When copper substituting for carbon in β-CSi (charge +3, Cu relaxed off the site, like an interstitial beside a vacancy, no free-carrier scattering, 1e20 defects/cm³) is calculated with r2SCAN + T-matrix and Boltzmann transport (remark: this method missed its lab check on dopants that give free carriers; the defect's scattering is probably a little low; may not be converged in the phonon mesh), the lattice thermal conductivity at 300 K (with only the defect's force-constant change) is 217 W/(m K).